Computed values

[SevenNet-0 (machine-learned potential)] YAlO3 (R-3c): energy relative to the Imma phase = 3.57 meV atom⁻¹
[rigid-ion Morse (force field)] SrSnO3 (Cmcm): energy relative to the Imma phase = 115.9 meV atom⁻¹
[PBE+D3(BJ)] Mg2SnO4 (Pbam) (remark: doubtful: it includes the strain energy of another functional's geometry): energy relative to the Imma phase = 32.81 meV atom⁻¹
[r²SCAN] cubic perovskite barium tin oxide (remark: doubtful: it includes the strain energy of another functional's geometry): energy relative to the Imma phase = -0.24 meV atom⁻¹
[LDA] Ca3GeS (Pm-3m): energy relative to the Imma phase = 170.6 meV atom⁻¹
[rSCAN] fluorite-type silicon dioxide (Fm-3m) (remark: doubtful: it includes the strain energy of another functional's geometry): energy relative to the Imma phase = 1320 meV atom⁻¹
[PET-MAD-S 1.6 (machine-learned potential)] rutile magnesium fluoride: energy relative to the Imma phase = -162.1 meV atom⁻¹
[PBE] LaTiNO2 (Pmma) (remark: doubtful: it includes the strain energy of another functional's geometry): energy relative to the Imma phase = -13.43 meV atom⁻¹
[PBE+U] perovskite cadmium titanium oxide (Pnma) (remark: doubtful: it includes the strain energy of another functional's geometry): energy relative to the Imma phase = -8.57 meV atom⁻¹
[PBE+D3(BJ)] spinel MgGa2O4 (Fd-3m) (remark: doubtful: it includes the strain energy of another functional's geometry): energy relative to the Imma phase = -21.08 meV atom⁻¹